Computed values

Pb2Cd5Te7 (P1), neutral Cd vacancy (V_{Cd}) (site 1 of 5), supercell size: 28 atoms, reference: pure elements by rev-vdW-DF2 (remark: doubtful: it includes the strain energy of another functional's geometry) → defect formation energy 1.35 eV